Simulation summary

r2SCAN on HSE06 geometries predicts that a Ca_Al-V_N pair in aluminum nitride (AlN) (charge -1, spin 1/2, about C1 symmetry, nucleus: N with 4 Al at 1.87 to 1.93 Å, 4.84 Å from the atom with the most spin) (remark: in a test radical the isotropic part was over 25% off the all-electron value) has a ¹⁴N Fermi contact hyperfine constant of 21.1 MHz and a dipolar hyperfine coupling T of ¹⁴N (A∥ = A_iso + 2T) of 1.73 MHz.